Calculated properties

r²SCAN+rVV10 predicts that a free-standing (011) film of 8 cation layers cut from polar orthorhombic (Pca21) HfO2 (polar axis c, with 2 H2O taken up on each face per 37 Å² cell) (remark: not checked against measurements) has a ratio of mid-film to bulk polar displacement along the bulk polar direction of 67 %, a magnitude of the in-plane cation–anion polar displacement at the film center of 0.200 Å and a cation off-centering with respect to the anion sublattice in the middle of the film, toward the positive face of 0.073 Å.

r²SCAN+rVV10 gives a vacuum-separated ZrO₂ (110) slab containing 8 cation planes and constructed from the non-centrosymmetric orthorhombic structure (space group Pca2_1) (polar axis along c, each face with 1 × (2 N substituted for 3 O) per 37 Å² surface cell) (remark: not checked against measurements) a ratio of mid-film to bulk polar displacement along the bulk polar direction of 87 %, a magnitude of the in-plane cation–anion polar displacement at the film center of 0.250 Å and a mid-film cation–anion polar displacement (out-of-plane magnitude) of 0.000 Å.

r²SCAN+rVV10 gives a vacuum-separated Hf₀.₅Zr₀.₅O₂ (101) slab containing 8 cation planes and constructed from the non-centrosymmetric orthorhombic structure (space group Pca2_1) (c-axis polarization, alternating hafnium and zirconium planes, H₂O uptake of 5 per 37 Å² per side) (remark: not checked against measurements) a ratio of mid-film to bulk polar displacement along the bulk polar direction of 58 %, a magnitude of the in-plane cation–anion polar displacement at the film center of 0.171 Å and a cation off-centering with respect to the anion sublattice in the middle of the film, toward the positive face of 0.063 Å.